When interstitial H in amorphous InGaZnO4 of low density (5.53 g/cm³) (168-atom sample no. 3) is calculated with HISS + transition-state theory with r²SCAN prefactors (remark: a learned potential made the glass; the activation energy is too high, to judge by measurements; the highest saddle's energy is only estimated), the log10 of the defect's diffusivity in cm²/s (charge +1, at 100 °C) is -21.6, the log10 of the defect's diffusivity in cm²/s (charge +1, at 200 °C) is -17.5, the log10 of the defect's diffusivity in cm²/s (charge +1, at 300 °C) is -14.8 and the log10 of the defect's diffusivity in cm²/s (charge +1, at 400 °C) is -13.0.

When a cluster of 2 iridium atoms on a silanized, (101)-oriented α-cristobalite SiO2 substrate with 2.4 trimethylsilyloxy and 2.4 OH groups per square nanometre (lowest form found, unreacted with the surface) is calculated with HSE06+D3(BJ)//r²SCAN+rVV10 (remark: the same calculation in r2SCAN+rVV10 missed its lab check; may include a change of the surface itself; an atom lies within the surface; rests on an intact structure that is metastable against reacting with the surface), the binding energy per atom against isolated adatoms (positive if bound) is 0.85 eV, the energy to detach one atom as an isolated adatom is 1.70 eV and the binding energy per atom against free atoms (positive if bound) is 2.51 eV.